DFT results

Q: What does the study of adsorption in HSE06+D4 (starting from r²SCAN's structures) give for the (10-14) surface of SmNiP (space group P63/mmc)?
A: The adsorption energy E_ads of COOH calculated using HSE06 with the D4 dispersion correction is -2.72 eV, the E_ads(COOH) − E_ads(HCOO) (HSE06+D4) is 0.75 eV and the adsorption energy E_ads of HCOO calculated using HSE06 with the D4 dispersion correction is -3.47 eV.

Task: estimate the the study of adsorption in HSE06+D4 (starting from r²SCAN's structures) result for the (121) facet of orthorhombic BaNi2P4.
Answer: adsorption energy E_ads of COOH calculated using HSE06 with the D4 dispersion correction -0.96 eV, E_ads(COOH) − E_ads(HCOO) (HSE06+D4) 0.69 eV and adsorption energy E_ads of HCOO calculated using HSE06 with the D4 dispersion correction -1.65 eV

Task: estimate the the study of adsorption in HSE06+D4 (starting from r²SCAN's structures) result for the (011) facet of CaCu5In (space group Pnma, #62).
Answer: adsorption energy E_ads of COOH calculated using HSE06 with the D4 dispersion correction -2.07 eV, adsorption energy E_ads of HCOO calculated using HSE06 with the D4 dispersion correction -3.11 eV and E_ads(COOH) − E_ads(HCOO) (HSE06+D4) 1.044 eV